Computed values

When a 2D slab of WMoS2Se2 (in-plane εxx = εyy = +3.2%) is calculated with DFT-PBE, the calculated Eg^dir is 1.290 eV.
When Ba4VRe2O12 (R-3m, No. 166) is calculated with DFT (r2SCAN), the max. atomic spin moment ms is 2.070 μ_B.